First-principles data

Formula; Symmetry; Functional; Number of electrons in occupied 5d states per La atom; Centroid of the occupied La 5d PDOS (EF = 0) [eV]; Number of electrons in occupied 4f states per La atom; Centroid of the occupied La 4f PDOS (EF = 0) [eV]; Number of electrons in occupied 5d states per Ir atom; Centroid of the occupied Ir 5d PDOS (EF = 0) [eV]
LaIr2Ga2; P4/nmm; r2SCAN; 2.0; -3.02; 0.2; -2.03; 8.1; -2.61